Computed values

r²SCAN gives a sheet of SnPtSe4 an E_vac − E_VBM of 5.82 eV. PBEsol gives a nanosheet of PbCl2 an E_vac − E_VBM of 7.23 eV. PBE gives a nanosheet of PbBi2Te4 an E_vac − E_VBM of 5.46 eV. TPSS predicts that a nanosheet of InSe (strained +1.5% along both in-plane axes) has an E_vac − E_VBM of 5.95 eV.